DFT results

compound	space group	method	ħω_p [eV]	r.m.s. Fermi speed [×10⁵ m/s]	electrical resistivity times electron MFP [×10⁻¹⁶ Ω m²]	lowest plasma frequency ωp [eV]	ωp,max [eV]	best-axis ρλ [×10⁻¹⁶ Ω m²]
ZrCo3Si2	P6/mmm, hexagonal	r²SCAN	4.64	4.91	11.5	2.90	6.91	5.54